First-principles data

compound & symmetry & system & theory & remark & ⟨d$_{NN}$⟩ (Rb site, 12-fold coordination) [angstrom] \\
\hline
RbCuF6 & R-3 & on the lattice of CsCuF6 & HSE06 & doubtful: two programs disagree under PBEsol & 3.228 \\